{"compound": "Fe2Co3NiPd2", "space_group": "P-1", "method": "HSE06 hybrid DFT", "remark": "doubtful: it includes the strain energy of another functional's geometry", "Fe2Co3Ni3–Fe2Co3Pd3 mixing energy (C2/m endmembers as reference) [meV atom⁻¹]": 8.118}